Computed values

| Formula | Symmetry | Functional | Largest longitudinal e [C/m²] | Largest longitudinal d [pC/N] | Largest shear d [pC/N] | Size of hydrostatic d [pC/N] | Largest longitudinal g [mV m/N] | Largest thickness coupling k2 [%] |
|---|---|---|---|---|---|---|---|---|
| YCuSc4S8 | R3m | r²SCAN | 0.10 | 1.8 | 4.1 | 0.0 | 13.7 | 0.1 |
| La3NiAlS7 | P63 | r²SCAN and HSE06 | 1.56 | 57.3 | 60.2 | 16.5 | 227 | 19.9 |